Formula  Theory  Remark  Refractive index at 633 nm
amorphous Si75La11Ba8K6 oxide  r²SCAN with HSE06's shift  a learned potential made the glass  1.588
non-crystalline Si:H (24 at.% H, 2.041 g/cc)  r²SCAN with HSE06's shift  a learned potential made the glass; this method failed a lab check: refractive index  3.742
amorphous In63Zn37 oxide  r²SCAN with HSE06's shift  a learned potential made the glass  2.157
non-crystalline zinc zirconium oxide (Zn₀.₇₇Zr₀.₂₃O₁.₂₃)  r²SCAN with HSE06's shift  a learned potential made the glass  2.048
non-crystalline tin zinc magnesium oxide (Zn/(Sn+Zn+Mg) = 0.35, Mg/(Sn+Zn+Mg) = 0.22)  r²SCAN with HSE06's shift  a learned potential made the glass  2.000
amorphous Si73H18O9 at 1.981 g/cm³  r²SCAN with HSE06's shift  a learned potential made the glass; this method failed a lab check: refractive index  3.390
non-crystalline IGZO (Zn:Ga:In = 80:14:6)  r²SCAN with HSE06's shift  a learned potential made the glass  2.067
amorphous Si49C23N19H9 at 2.643 g/cm³  r²SCAN with HSE06's shift  a learned potential made the glass; this method failed a lab check: refractive index  2.674
amorphous Sn44In29Ga14Zn13 oxide  r²SCAN with HSE06's shift  a learned potential made the glass  2.074
amorphous In62Zn27Sn11 oxide  r²SCAN with HSE06's shift  a learned potential made the glass  2.151
non-crystalline ITZO (Sn:Zn:In = 64:31:5)  r²SCAN with HSE06's shift  a learned potential made the glass  2.072
amorphous Al89La11 oxide  r²SCAN with HSE06's shift  a learned potential made the glass  1.731
non-crystalline ITZO (In:Sn:Zn = 76:14:10)  r²SCAN with HSE06's shift  a learned potential made the glass  2.125
non-crystalline ITZO (Sn:In:Zn = 69:23:8)  r²SCAN with HSE06's shift  a learned potential made the glass  2.096
non-crystalline aluminum zinc silicon lanthanum oxide (Zn/(Al+Zn+Si+La) = 0.2, Si/(Al+Zn+Si+La) = 0.18, La/(Al+Zn+Si+La) = 0.1)  r²SCAN with HSE06's shift  a learned potential made the glass  1.724
non-crystalline Si₀.₄₉₅C₀.₅₀₅:H (7 at.% H, 2.672 g/cc)  r²SCAN with HSE06's shift  a learned potential made the glass; this method failed a lab check: refractive index  2.808
non-crystalline Si₀.₁₃₅B₀.₁₀₈C₀.₇₅₇:H (26 at.% H, 2.623 g/cc)  r²SCAN with HSE06's shift  a learned potential made the glass; this method failed a lab check: refractive index  2.474
amorphous Zn62In24Ga14 oxide  r²SCAN with HSE06's shift  a learned potential made the glass  2.099
non-crystalline SiN (atomic ratio Si:N = 83:17, 2.543 g/cc)  r²SCAN with HSE06's shift  a learned potential made the glass; this method failed a lab check: refractive index  3.821
non-crystalline indium gallium zinc tin oxide (Ga/(In+Ga+Zn+Sn) = 0.17, Zn/(In+Ga+Zn+Sn) = 0.17, Sn/(In+Ga+Zn+Sn) = 0.12)  r²SCAN with HSE06's shift  a learned potential made the glass  2.087
non-crystalline silicon boron phosphorus lanthanum oxide (B/(Si+B+P+La) = 0.19, P/(Si+B+P+La) = 0.1, La/(Si+B+P+La) = 0.08)  r²SCAN with HSE06's shift  a learned potential made the glass  1.513
non-crystalline indium hafnium tin oxide (Hf/(In+Hf+Sn) = 0.23, Sn/(In+Hf+Sn) = 0.22)  r²SCAN with HSE06's shift  a learned potential made the glass  2.077
non-crystalline IGZO (Ga:In:Zn = 41:32:27)  r²SCAN with HSE06's shift  a learned potential made the glass  1.987
amorphous Zn79Al21 oxide  r²SCAN with HSE06's shift  a learned potential made the glass  1.930